* amorphous In-Ga-Zn oxide (In:Ga:Zn = 2:2:1), O atom (bonded to 2 In and 1 Ga; 2.51 Å from the defect) at interstitial H (charge -1; as H on metal; nearest metals In at 1.9 Å, In at 2.0 Å, Ga at 2.8 Å, Ga at 3.0 Å and In at 3.3 Å): LAK on r2SCAN geometries (remark: such values missed their lab check; a learned potential made the glass; usually not the lowest form at this charge) ¹⁷O C_Q 4.95 MHz